Simulation summary

compound	symmetry	system	theory	remark	result
Hf5Ta2C7	P-1, No. 2	neutral antisite Ta on the Hf sublattice (Ta(Hf)) (site 2 of 3), 28-atom cell	r²SCAN	-	density of states within about 0.4 eV of the Fermi energy 0.211 states/eV per atom
CrGe	-	film, in (10-10) orientation,, about 12 Å thick, with Ga for the outermost Ge	HSE	-	calculated E_gap 0.00 eV
CaMgZn2Al	I-4m2	(100) surface, 8.4 Å film	r²SCAN	-	density of states within about 0.2 eV of the Fermi energy 0.555 states/eV per atom
Zr3Rh2AuAl3	P-62m	-	r²SCAN	-	lattice parameter along the a axis 7.265 Å; lattice parameter c 3.477 Å; ρ_calc 7.914 g/cc; average nearest-neighbor distance 2.697 Å; minimum distance between any two atoms 2.617 Å
Pd2PtF9	P321, No. 150	-	GGA-PBEsol	-	E_f -1.17 eV per atom
Mg3Sc4Rh	P4/mmm, No. 123	-	GGA-PBEsol	-	E_f -0.26 eV per atom
Cs2MoOCl5(100)	I4mm, No. 107	7.2 Å film	r2SCAN+D3(BJ)	-	net spin moment 0.11 Bohr magnetons per atom
TaMo3CN(100)	Imm2, No. 44	8.5 Å film	GGA-PBEsol	-	electron work function 4.15 eV
Co5Ga3Sn2	P2_1/m, No. 11	-	GGA-PBEsol	doubtful: it relaxed to a cell whose proportions differ from the given one's by over 8%	density of states within about 0.4 eV of the Fermi energy 1.074 states/eV per atom
half-Heusler HoNiBi	-	-	v2-sregTM	-	density of states within about 0.2 eV of the Fermi energy 2.624 states/eV per atom; average Fermi velocity 0.766 10⁵ m/s; spin polarisation of the electronic states near the Fermi level -85.16 %; highest spin magnetic moment among all atomic sites 3.647 μB
TiCrP8	C2, No. 5	-	PBEsol+SOC	-	net spin moment 0.05 Bohr magnetons per atom
Ti2S3	R-3, No. 148	substitutional P on the S site (P(S)), 1 in 18	r²SCAN	-	lattice parameter along the a axis 5.950 Å; lattice parameter c 17.34 Å; mean distance between the dopant and its 4 nearest neighbours 2.440 Å; atomic volume change ΔΩ/Ω_0 0.296 %
Ga8P3As4Sb	Pm	neutral P-on-As antisite (site 3 of 4), 32-atom cell, from the pure elements	HSE	doubtful: it includes the strain energy of another functional's geometry	E_form -0.08 eV
K2FeC4O4	Fddd, No. 70	substitutional Mn on the Fe site (Mn(Fe)), 1 in 4	SCAN+rVV10	-	total spin moment per cell 1 μB; highest spin magnetic moment among all atomic sites 0.224 μB
L12-ordered Au3Cu	-	substitutional Pd on the Cu site (Pd(Cu)), 1 in 8	HSE	-	density of states within about 0.4 eV of the Fermi energy 0.236 states/eV per atom
BaUSi2O8	Cmcm, No. 63	neutral Si self-interstitial (Si(i)), 24-atom cell	DD-r2SCANH	doubtful: differences from other cells or methods may come from unequal k-meshes, smearings or other settings	highest spin magnetic moment among all atomic sites 0.757 μB